Simulation summary

Calculations on β-Ga2O3 (C2/m) with B on 4.17% of the Ga sites (1.6×10²¹ cm⁻³) (periodic array of neutral dopants, site beside 4 O, at the undoped r2SCAN lattice, site symmetry m, no spin-orbit coupling) with LAK on r2SCAN geometries (remark: not checked against measurements; another form is close in energy, and other methods may prefer it; other states lie between the host-like edges) yield an energy separation of filled and empty bands in the doped crystal at the calculated k-points of 3.083 eV.
With HSE06 on r2SCAN geometries, we obtain for In$_2$O$_3$ (space group Ia-3) with 6.25% of the In atoms replaced by Tl (1.9×10²¹ cm⁻³) (neutral impurity under periodic boundary conditions, site surrounded by 6 O, site-symmetry group 2, cell held at the undoped r2SCAN lattice, without spin-orbit coupling) (remark: not checked against measurements; another form is close in energy, and other methods may prefer it; other states lie between the host-like edges) an energy separation of filled and empty bands in the doped crystal at the calculated k-points of 2.346 eV.